Calculated properties

compound & symmetry & system & method & remark & result \\
\hline
MoN$_{2}$Ta(10-10) slab & P-3m1, no. 164 & 9.9 Å thick layer & DFT (PBEsol) & - & density of states within about 0.2 eV of the Fermi level 0.407 states/eV per atom \\
SiTi & - & (010)-oriented film, ≈8 Å thick, Ti → W substitution at the outermost Ti sites & r2SCAN meta-GGA & - & density of states within about 0.2 eV of the Fermi level 0.618 states/eV per atom \\
ε-FeSi-type NiSi & - & - & r2SCAN meta-GGA & - & density of states within about 0.2 eV of the Fermi level 0.309 states/eV per atom \\
Al$_{5}$CoNi$_{4}$(110) slab & P4/mmm, no. 123 & 8.0 Å thick layer & r2SCAN meta-GGA & - & density of states within about 0.2 eV of the Fermi level 0.526 states/eV per atom \\
BiCu$_{2}$Sn & P-6m2, no. 187 & - & MS2 & - & density of states within about 0.2 eV of the Fermi level 0.403 states/eV per atom \\
orthorhombic Cu$_{2}$GeSe$_{3}$(100) slab & - & 8.0 Å thick layer & DFT (PBEsol) & doubtful & density of states within about 0.2 eV of the Fermi level 0.162 states/eV per atom \\
ordered Hf$_{0.25}$Ti$_{0.75}$N & C2/m, no. 12 & - & r2SCAN meta-GGA & - & density of states within about 0.2 eV of the Fermi level 0.393 states/eV per atom \\
Mo$_{2}$W & I4/mmm, no. 139 & - & optB88-vdW & - & density of states within about 0.2 eV of the Fermi level 0.572 states/eV per atom; mean Fermi velocity 7.084 10⁵ m/s \\
NY & - & (001)-oriented film, ≈15 Å thick, Y → Ti substitution at the outermost Y sites & DFT (PBEsol) & - & density of states within about 0.2 eV of the Fermi level 0.311 states/eV per atom \\
Hg$_{3}$Li(0001) slab & P6$_{3}$/mmc, no. 194 & 7.1 Å thick layer & DFT-LDA & - & density of states within about 0.2 eV of the Fermi level 0.401 states/eV per atom \\
CoFeNi(11-20) slab & P3m1, no. 156 & 3.7 Å thick layer & DFT-LDA & - & density of states within about 0.2 eV of the Fermi level 1.406 states/eV per atom; spin polarisation near the Fermi level -73.76 %; largest spin moment on one atom 2.969 μB \\
ZrN & P63/mmc & (10-10) surface, 5.5 Å film & r2SCAN meta-GGA & - & density of states within about 0.2 eV of the Fermi level 0.231 states/eV per atom \\
pyrite-type NiS$_{2}$(001) slab & - & 8.3 Å thick layer & DFT (PBE) & - & density of states within about 0.2 eV of the Fermi level 0.643 states/eV per atom \\
Tl(0001) slab & P6$_{3}$/mmc, no. 194 & 13.9 Å thick layer & DFT (PBE) & - & density of states within about 0.2 eV of the Fermi level 0.532 states/eV per atom \\
ordered Hf$_{0.5}$Zr$_{0.5}$N(100) slab & Pmmn, no. 59 & 4.7 Å thick layer & DFT (PBE) & - & density of states within about 0.2 eV of the Fermi level 0.600 states/eV per atom \\
Cu(110) slab & Fm-3m, no. 225 & 5.0 Å thick layer & LDA (VWN) & doubtful & density of states within about 0.2 eV of the Fermi level 0.357 states/eV per atom \\
ordered W$_{0.5}$Mo$_{0.5}$(010) slab & Cmmm, no. 65 & 4.5 Å thick layer & r2SCAN meta-GGA & doubtful & density of states within about 0.2 eV of the Fermi level 1.120 states/eV per atom \\
β-AlLi(110) slab & Fd-3m, no. 227 & 11.2 Å thick layer & DFT (PBE) & - & density of states within about 0.2 eV of the Fermi level 0.243 states/eV per atom \\
Ti2CN & R-3m & (11-20) surface, 6.0 Å film & DFT-LDA & - & density of states within about 0.2 eV of the Fermi level 0.552 states/eV per atom \\
body-centered tetragonal In & - & - & WC & - & density of states within about 0.2 eV of the Fermi level 0.430 states/eV per atom; mean Fermi velocity 15.23 10⁵ m/s \\
CMo & - & (11-20)-oriented film, ≈7 Å thick, C → P substitution at the outermost C sites & r2SCAN meta-GGA & - & density of states within about 0.2 eV of the Fermi level 0.531 states/eV per atom \\
CoFe$_{4}$(100) slab & C2/m, no. 12 & 6.9 Å thick layer & r2SCAN meta-GGA & doubtful & density of states within about 0.2 eV of the Fermi level 1.868 states/eV per atom \\
hcp Mn(0001) slab & P6$_{3}$/mmc, no. 194 & 16.1 Å thick layer & DFT (PBE) & doubtful & density of states within about 0.2 eV of the Fermi level 1.191 states/eV per atom \\
L11 PtCu & R-3m & (10-10) surface, 5.5 Å film & DFT (PBE) & - & density of states within about 0.2 eV of the Fermi level 0.840 states/eV per atom \\